First-principles data

Within r2SCAN molecular dynamics, one impact of a neutral 50 eV Ar atom on bare TiN(100) (incident at 75° from the normal, on a line that passes 1.24 Å from N at the top and 1.97 Å from Ti 0.2 Å below the top, slab at 0 K) (remark: not checked against measurements; one trajectory, not a mean) is found to have a kinetic energy of the reflected Ar of 43.74 eV, a share of its energy that the reflected Ar keeps of 87.5 %, an exit angle of the reflected Ar (from the normal) of 75 degrees and a scattering angle of the reflected Ar (from its incident direction) of 30 degrees. One impact of a neutral 25 eV Ar atom on hydroxylated monoclinic HfO2(-111), 2.3 terminal and 2.3 bridging OH groups per square nanometre, after 3.1 OH-to-chlorine exchanges per square nanometre (normal incidence, aimed 0.1 Å from the highest Hf atom, on a line passing 1.87 Å from O at the top and 0.10 Å from Hf 1.0 Å below the top, slab at 0 K) was studied in r2SCAN molecular dynamics (remark: not checked against measurements; the total energy wasn't well conserved; one trajectory, not a mean), where its kinetic energy of the reflected Ar equals 11.02 eV and its share of its energy that the reflected Ar keeps equals 44.1 %. Within r2SCAN molecular dynamics, one impact of a neutral 35 eV Ar atom on 1L-WSe2 (0 K slab, normal-incidence trajectory whose line lies 0.51 Å from Se at the top and 1.48 Å from W 1.7 Å under the top) (remark: not checked against measurements; one trajectory, not a mean) is found to have a kinetic energy of the reflected Ar of 9.33 eV, a share of its energy that the reflected Ar keeps of 26.7 %, an exit angle of the reflected Ar (from the normal) of 28 degrees, a scattering angle of the reflected Ar (from its incident direction) of 152 degrees, a kinetic energy of the Se ejected from the back of 0.67 eV and an exit angle of the Se ejected from the back (from the normal) of 21 degrees. Within r2SCAN molecular dynamics, one impact of a neutral 15 eV Ar atom on reconstructed a-Al2O3 surface with F (normal incidence, b(F) = 1.32 Å and b(Al) = 1.45 Å, with F 0.7 Å above and Al 0.5 Å below the top, Ts = 0 K) (remark: not checked against measurements; one trajectory, not a mean; a learned potential made the glass) is found to have a kinetic energy of the reflected Ar of 2.59 eV, a share of its energy that the reflected Ar keeps of 17.2 %, an exit angle of the reflected Ar (from the normal) of 42 degrees and a scattering angle of the reflected Ar (from its incident direction) of 138 degrees. Within r2SCAN molecular dynamics, one impact of a neutral 50 eV Ar atom on Mo(110) covered by a half-monolayer O adlayer in threefold hollows, (2×1) periodicity (incident at 30° from the normal, on a line that passes 0.18 Å from Mo at the top and 1.82 Å from O 1.1 Å above the top, slab at 0 K) (remark: not checked against measurements; one trajectory, not a mean) is found to have a kinetic energy of the reflected Ar of 11.76 eV, a share of its energy that the reflected Ar keeps of 23.5 %, an exit angle of the reflected Ar (from the normal) of 25 degrees and a scattering angle of the reflected Ar (from its incident direction) of 162 degrees. One impact of a neutral 50 eV Ar atom on bare W(110) (incident along the normal, on a line that passes 1.57 Å from W at the top and 1.69 Å from W at the top, slab at 0 K) was studied in RPBE molecular dynamics (remark: not checked against measurements; one trajectory, not a mean), where its kinetic energy of the reflected Ar equals 13.72 eV and its share of its energy that the reflected Ar keeps equals 27.4 %. Within r2SCAN molecular dynamics, one impact of a neutral 25 eV Ar atom on H/Si(111) at 1 ML on top Si sites with 5.2 H atoms per nm² swapped for Br (θi = 0°, b = 0.73 Å from Br at +2.2 Å and 0.72 Å from Si at 0 Å relative to the top, T_slab = 0 K) (remark: not checked against measurements; one trajectory, not a mean) is found to have a kinetic energy of the reflected Ar of 6.35 eV, a share of its energy that the reflected Ar keeps of 25.4 %, an exit angle of the reflected Ar (from the normal) of 31 degrees and a scattering angle of the reflected Ar (from its incident direction) of 149 degrees.